Computed values

DFT-PBE predicts that CuO3P [R32] has an average volume per atom of 37.4 Å³/atom. DFT-PBEsol gives BaAg2GeS4 [I-42m] a constant-volume pressure rise per kelvin at 300 K from DFT-PBEsol of 1.64 MPa/K.